Calculated properties

| Compound | Space group | Method | D(E) averaged from about 0.4 eV below to about 0.4 eV above EF [states/eV per atom] |
|---|---|---|---|
| MnP-type chromium(III) phosphide | Pnma | PBEsol | 0.862 |